DFT results

The Al_Hf–Cu_i pair in monoclinic hafnia (charge +3, spin 1/2, about C1 symmetry, nucleus: O with 3 Hf at 2.05 to 2.14 Å, 2.53 Å from the atom with the most spin) was studied in HSE, where its isotropic ¹⁷O hyperfine constant A_iso equals -19.6 MHz, its electron–nuclear dipolar coupling constant T for ¹⁷O (A∥ = A_iso + 2T) equals -20.3 MHz, its oxygen-17 quadrupole coupling constant (QCC) equals -1.20 MHz, its asymmetry parameter η equals 0.64, its net unpaired spin inside the atomic Voronoi polyhedron equals 0.119 electrons and its s-orbital spin population in the atom's PAW sphere equals 0.003 electrons.
C on O's site next to Si on Al's site in α-Al2O3 (R-3c) (charge +2, spin 1/2, about C1 symmetry, nucleus: O with 4 Al at 1.86 to 2.12 Å, 2.53 Å from the atom with the most spin) was studied in PBEsol on HSE06 geometries, where its isotropic ¹⁷O hyperfine constant A_iso equals -18.8 MHz, its electron–nuclear dipolar coupling constant T for ¹⁷O (A∥ = A_iso + 2T) equals -9.42 MHz, its oxygen-17 quadrupole coupling constant (QCC) equals 1.97 MHz and its net unpaired spin inside the atomic Voronoi polyhedron equals 0.060 electrons.